Simulation summary

Task: estimate the AK13 result for NaInHfF6 (space group P312) (remark: doubtful).
Answer: electron effective mass m* 3.03 mₑ

Q: What does mTASK give for rhombohedral In3Al2As4Sb (space group R3m)?
A: The electron effective mass m* is 0.08 mₑ.

Task: estimate the DFT-r2SCAN result for rhombohedral Sn7S2SeTe4 (space group R3m) (remark: doubtful: the gap is so narrow that the bands may be inverted).
Answer: electron effective mass m* 0.17 mₑ

Task: estimate the DFT-r2SCAN result for trigonal In6GaAlN8 (space group P3m1) (under biaxial strain of +2.4% in the (0001) plane, other dimensions fixed).
Answer: electron effective mass m* 0.06 mₑ

Q: What does HLE17 give for tetragonal LaAgOSe (space group P4/nmm) (remark: doubtful)?
A: The electron effective mass m* is 5.62 mₑ.

Q: What does DFT-PBEsol give for monoclinic Mg2Cd4Se2S3Te (space group Cm)?
A: The electron effective mass m* is 0.12 mₑ.

Q: What does rev-vdW-DF2 give for trigonal CaB2F8 (space group P-3m1) (under biaxial strain of +1.6% in the (0001) plane, other dimensions fixed)?
A: The electron effective mass m* is 0.84 mₑ.

Task: estimate the rev-vdW-DF2 result for 1T-tin diselenide (space group P-3m1).
Answer: electron effective mass m* 0.26 mₑ
Measurements on it find an electron mass of 0.4 m_e (trigonal).

Q: What does DFT-r2SCAN give for rhombohedral KNbO3 (space group R3m)?
A: The electron effective mass m* is 0.79 mₑ.

Task: estimate the HISS result for monoclinic C7H3IN4 (space group P21) (under 4.5 GPa) (remark: doubtful).
Answer: electron effective mass m* 2.23 mₑ

Task: estimate the TASK result for triclinic C22H24Te4 (space group P-1) (remark: doubtful).
Answer: electron effective mass m* 5.26 mₑ

Task: estimate the r2SCAN+D3(BJ) result for monoclinic LiH3NI (space group P21).
Answer: electron effective mass m* 0.39 mₑ

Q: What does DFT-PBEsol give for trigonal PbTa2O6 (lead metatantalate) (space group P-31m)?
A: The electron effective mass m* is 0.89 mₑ.

Q: What does DFT-PBEsol give for Li2MgSnTe4 (space group I-4) (remark: doubtful)?
A: The electron effective mass m* is 0.57 mₑ.

Task: estimate the DFT-HSE06 result for rhombohedral LuGaF6 (space group R-3).
Answer: electron effective mass m* 0.55 mₑ

Q: What does DFT-r2SCAN give for orthorhombic SrPb4Se4S (space group Immm) ((100) plane strained biaxially by -2%)?
A: The electron effective mass m* is 0.27 mₑ.

Task: estimate the DFT-r2SCAN result for α-B (space group R-3m).
Answer: electron effective mass m* 0.64 mₑ
In experiments on B (β-rhombohedral, R-3m), the electron mass is 4.5 m_e.

Task: estimate the HSE06+D3 result for monoclinic C6H6S6 (space group P21/c) (uniaxial [010] strain of +0.8%).
Answer: electron effective mass m* 1.52 mₑ

Q: What does AM05 give for BiPSe3 (space group P21/m) (on the lattice of BiAsSe3)?
A: The electron effective mass m* is 0.15 mₑ.

Q: What does DFT-HSE06 give for tetragonal SrZrN2 (space group I-42d)?
A: The electron effective mass m* is 0.51 mₑ.

Q: What does AM05 give for Zn2HgS2Te (space group I-4m2) (at 1.5 GPa)?
A: The electron effective mass m* is 0.08 mₑ.

Q: What does DFT-r2SCAN give for triclinic LiBaYICl5 (space group P1) (fixed LiBaBiICl5 cell) (remark: doubtful)?
A: The electron effective mass m* is 2.01 mₑ.

Q: What does SCAN give for tetragonal CsKH2Br4 (space group I422)?
A: The electron effective mass m* is 0.37 mₑ.

Q: What does DFT-r2SCAN give for triclinic BaSbH (space group P1) (under biaxial strain of +3% in the (010) plane, other dimensions fixed) (remark: doubtful)?
A: The electron effective mass m* is 0.24 mₑ.